First-principles data

Li2CaP2O7 (R32); r2SCAN; per-atom electron population of the occupied P(3p) states 1.1; occupied P 3p band centre relative to the VBM -4.85 eV; per-atom electron population of the occupied O(2p) states 5.1; occupied O 2p band centre relative to the VBM -2.42 eV
LaB2O4F (Pbca); r2SCAN; per-atom electron population of the occupied La(5d) states 1.0; occupied La 5d band centre relative to the VBM -2.71 eV; per-atom electron population of the occupied La(4f) states 0.2; occupied La 4f band centre relative to the VBM -1.75 eV; per-atom electron population of the occupied B(2p) states 1.1; occupied B 2p band centre relative to the VBM -4.63 eV
Hf2ZrIrAu2Al3 (Amm2); r2SCAN; per-atom electron population of the occupied Hf(5d) states 3.0; Hf 5d-band center vs. E_F (occupied states) -2.47 eV; per-atom electron population of the occupied Zr(4d) states 3.0; Zr 4d-band center vs. E_F (occupied states) -2.21 eV; per-atom electron population of the occupied Ir(5d) states 8.1; Ir 5d-band center vs. E_F (occupied states) -3.37 eV
LaPd3Sn2 (C2/m); r2SCAN; per-atom electron population of the occupied La(5d) states 2.1; La 5d-band center vs. E_F (occupied states) -2.29 eV; per-atom electron population of the occupied La(4f) states 0.2; La 4f-band center vs. E_F (occupied states) -1.75 eV; per-atom electron population of the occupied Pd(4d) states 9.3; Pd 4d-band center vs. E_F (occupied states) -3.09 eV
Sc4AuZnGa2 (R-3m); r2SCAN; per-atom electron population of the occupied Sc(3d) states 1.9; Sc 3d-band center vs. E_F (occupied states) -2.07 eV; per-atom electron population of the occupied Au(5d) states 9.5; Au 5d-band center vs. E_F (occupied states) -5.34 eV; per-atom electron population of the occupied Zn(3d) states 9.9; Zn 3d-band center vs. E_F (occupied states) -7.54 eV
ScZr9Al2 (P4/mmm); r2SCAN; per-atom electron population of the occupied Sc(3d) states 1.7; Sc 3d-band center vs. E_F (occupied states) -1.20 eV; per-atom electron population of the occupied Zr(4d) states 3.1; Zr 4d-band center vs. E_F (occupied states) -1.41 eV; per-atom electron population of the occupied Al(3p) states 2.4; Al 3p-band center vs. E_F (occupied states) -2.23 eV
KNaHgBr4 (P21/m); r²SCAN+rVV10; per-atom electron population of the occupied K(3p) states 6.0; occupied K 3p band centre relative to the VBM -12.26 eV; per-atom electron population of the occupied Hg(5d) states 10; occupied Hg 5d band centre relative to the VBM -5.62 eV; per-atom electron population of the occupied Br(4p) states 5.6; occupied Br 4p band centre relative to the VBM -1.26 eV
Rb2Hg2Te2Se (C2/m); r²SCAN+rVV10; per-atom electron population of the occupied Te(5p) states 4.9; occupied Te 5p band centre relative to the VBM -1.81 eV; per-atom electron population of the occupied Se(4p) states 5.2; occupied Se 4p band centre relative to the VBM -1.23 eV
RbEuSiS4 (P212121); r²SCAN+rVV10; per-atom electron population of the occupied S(3p) states 4.7; S 3p-band center vs. E_F (occupied states) -1.89 eV
KFeMo2O8 (P-3m1); r²SCAN+U; per-atom electron population of the occupied O(2p) states 4.8; occupied O 2p band centre relative to the VBM -1.86 eV
Ba2SrGe2 (C2/c); r2SCAN; per-atom electron population of the occupied Ba(5p) states 6.0; Ba 5p-band center vs. E_F (occupied states) -14.15 eV; per-atom electron population of the occupied Ge(4s) states 1.7; Ge 4s-band center vs. E_F (occupied states) -7.56 eV; per-atom electron population of the occupied Ge(4p) states 3.9; Ge 4p-band center vs. E_F (occupied states) -1.34 eV
Zr2Ga2Al (C2/m); r2SCAN; per-atom electron population of the occupied Zr(4d) states 3.1; Zr 4d-band center vs. E_F (occupied states) -1.70 eV; per-atom electron population of the occupied Ga(4s) states 1.0; Ga 4s-band center vs. E_F (occupied states) -6.98 eV; per-atom electron population of the occupied Ga(4p) states 2.4; Ga 4p-band center vs. E_F (occupied states) -2.89 eV
LaScSn (P4/nmm); r2SCAN; per-atom electron population of the occupied Sn(5s) states 1.4; Sn 5s-band center vs. E_F (occupied states) -7.47 eV; per-atom electron population of the occupied Sn(5p) states 3.3; Sn 5p-band center vs. E_F (occupied states) -2.08 eV
Rb2Cu2Cl5 (Ima2); r²SCAN+U+rVV10; per-atom electron population of the occupied Rb(4p) states 6.0; Rb 4p-band center vs. E_F (occupied states) -9.82 eV; per-atom electron population of the occupied Cu(3d) states 9.6; Cu 3d-band center vs. E_F (occupied states) -2.85 eV; per-atom electron population of the occupied Cl(3p) states 5.6; Cl 3p-band center vs. E_F (occupied states) -2.94 eV
SrRhIrSn2 (P4/nmm); r2SCAN; per-atom electron population of the occupied Sn(5p) states 2.8; Sn 5p-band center vs. E_F (occupied states) -3.30 eV
Li2IrO4 (C2/m); r2SCAN; per-atom electron population of the occupied Ir(5d) states 6.1; Ir 5d-band center vs. E_F (occupied states) -4.79 eV; per-atom electron population of the occupied O(2p) states 4.9; O 2p-band center vs. E_F (occupied states) -3.41 eV